First-principles data

formula; symmetry; case; theory; remark; result; measured
SbTaS2Se2; P-6m2; -; PBE+D3(BJ); -; computed band gap 0.00 eV; -
HfTiVN3; P3m1, trigonal; -; optB86b-vdW; doubtful; density of states N(E) averaged over approximately EF ± 0.2 eV 0.516 states/eV per atom; -
C; Fd-3m, cubic; -1% biaxial strain in the (111) plane; HSE06@PBE; -; computed lowest direct band-gap energy E_dir 6.762 eV; unstrained C (diamond, Fd-3m): smallest direct gap = 7.3 eV
KLaHf2O6; Pmm2, orthorhombic; -; MACE-MPA-0+D3(BJ) (machine-learned potential); -; "G_Hill 83.84 GPa; polycrystalline Young's modulus (Hill) 212.9 GPa; ν_VRH 0.269; longitudinal acoustic velocity (polycrystalline average) 5.930 km s⁻¹; S-wave velocity of the polycrystalline material 3.331 km s⁻¹; Debye temperature ΘD from the average sound velocity 459.3 K"; -